{"formula": "W3MoS3Se5", "sg": "P3m1, No. 156", "case": "neutral V_S defect (site 2 of 3), 36-atom cell", "xc": "rev-vdW-DF2", "computed widest gap in the density of states around EF [eV]": 0.316, "computed occupied-unoccupied gap [eV]": 0.054}
{"formula": "Ba3LaSn2O9", "sg": "P-3m1, No. 164", "case": "In_Sn defect, 1 in 4", "xc": "r2SCAN+SOC", "density of states within about 0.4 eV of the Fermi energy [states/eV per atom]": 0.679}